Calculated properties

Within PET-MAD-S 1.6 (machine-learned potential), CuAu-type InGaAs$_{2}$ (+1.5% (001) biaxial strain) is found to have a volume per atom of 26 Å3/atom. Within WC, Pt$_{2}$ReGa [#225] (fixed Pt$_{2}$MnGa cell) is found to have a net spin moment of 0.0 μB/atom. Within PET-OMat-S (machine-learned potential), Ba$_{2}$PbP$_{2}$ [#36] is found to have a volume per atom of 33 Å3/atom. Within MACE-MPA-0 (machine-learned potential), SrCaCo$_{2}$O$_{5}$ [#47] (-1.6% (001) biaxial strain) is found to have an energy relative to the unstrained structure of 4.928 meV atom⁻¹ and a mean biaxial stress (tension positive) of -4.054 GPa. Li$_{4}$AsI [#139] was studied in DFT-LDA, where its lowest q = 0 optical phonon frequency ν$_{opt}$ (minus sign if imaginary) equals -60.56 1/cm. titanium disulphide [#164] (-3% (0001) biaxial strain) was studied in DFT-LDA (remark: without LO-TO splitting), where its highest-frequency Γ mode without LO–TO splitting equals 405 1/cm. Within DFT (r2SCAN), SrMgBr4 [P4/mmm] is found to have a heat of formation of -2.0 eV atom⁻¹. Pt$_{3}$PdGeSi$_{3}$ [#6] (uniaxial [100] strain of +1%) was studied in DFT (PBE), where its calculated energy band gap equals 0.0 eV. Cs$_{2}$Ga$_{2}$Br$_{3}$F$_{3}$ [#160] was studied in PET-MAD-S 1.6 (machine-learned potential), where its volume per atom equals 28 Å3/atom. Within PET-OMAD-S (machine-learned potential), AgBiO3 [R-3] (-2.4% biaxial strain in the (0001) plane) is found to have an energy relative to the unstrained structure of 9.118 meV atom⁻¹ and a mean biaxial stress (tension positive) of -4.185 GPa. Ti2MoN3 [Immm] (at 12 GPa) was studied in DFT (r2SCAN), where its longest Ti–neighbour distance in the first coordination sphere equals 2.115 angstrom and its volumetric change equals -3.493 %. TaRuS$_{4}$ [#14] (pressurized to 5 GPa) was studied in DFT (r2SCAN), where its longest Ta–neighbour distance in the first coordination sphere equals 2.472 angstrom and its volumetric change equals -3.256 %. Within DFT (PBE), Ba$_{2}$HfTe$_{4}$ [#139] is found to have a calculated density of 5.875 g/cm3, an average nearest-neighbor distance of 2.999 angstrom, a cell length a of 5.577 angstrom, a lattice constant c of 17.51 angstrom and an average distance from the Te site to the atoms in its nearest-neighbour shell of 2.832 angstrom. Ga$_{3}$YN$_{4}$ [#215] (fixed Ga$_{3}$InN$_{4}$ cell) was studied in GFN1-xTB (tight binding), where its longitudinal sound velocity v$_{l}$ (polycrystalline) equals 4.013 km s⁻¹, its S-wave velocity of the polycrystalline material equals 2.399 km s⁻¹ and its Debye characteristic temperature from elastic data equals 329.5 K. Within TPSS, ZrTiSi$_{4}$ [#59] (+3% (010) biaxial strain) is found to have a DOS within ~0.4 eV of E$_{F}$ of 0.299 states/eV per atom. TiSiC2 [R3m] (-1% biaxial strain in the (0001) plane) was studied in DFT (r2SCAN), where its static dielectric constant equals 18. Experimentally, SnO2 (P42/mnm) has a = 4.73, c = 3.18 Å (cassiterite) and a density of 6.9 g/cm³ (cassiterite, specific gravity). Within DFT-LDA, cassiterite (tin(IV) oxide) is found to have a cell length a of 4.730 angstrom, a lattice constant c of 3.199 angstrom, a calculated density of 6.993 g/cm3 and an average nearest-neighbor distance of 2.047 angstrom. Within PBE+D3(BJ), WSTe [R3m] (+1% biaxial strain in the (0001) plane) is found to have a volume per atom of 21 Å3/atom. Within DFT (r2SCAN), ScPb$_{2}$BiO$_{6}$ [#225] is found to have a lowest q = 0 optical phonon frequency ν$_{opt}$ (minus sign if imaginary) of -176.9 1/cm. Within DFT (r2SCAN), a freestanding sheet of Hf$_{3}$ZrSe$_{8}$ (+6% uniaxial strain along the shortest lattice vector, other dimensions fixed) is found to have an IP of 6.0 eV. ordered MoS₀.₅Se₀.₅Te [P3m1] was studied in LAK (remark: doubtful: it includes the strain energy of another functional's geometry), where its heat of formation equals -0.4 eV atom⁻¹. Experiment gives TiSe2 (P-3m1) a density of 5.26 g/cm³ (hexagonal) and a = 3.535, c = 6.004 Å (octahedral). Within PBE+D3(BJ), 1T-titanium(IV) selenide is found to have a calculated density of 5.569 g/cm3, an average nearest-neighbor distance of 2.541 angstrom, a cell length a of 3.482 angstrom, a lattice constant c of 5.846 angstrom and a mean Ti-site bond distance (CN = 6) of 2.541 angstrom. Within rev-vdW-DF2, CsRbPdBr$_{5}$Cl [#44] (remark: doubtful) is found to have a hole eff. mass (directional harmonic avg.) of 1.067 m_e. Within SevenNet-l3i5 (machine-learned potential), a freestanding sheet of Sb$_{2}$SeTe$_{2}$ is found to have an average in-plane Young's modulus of the sheet of 33.32 N/m.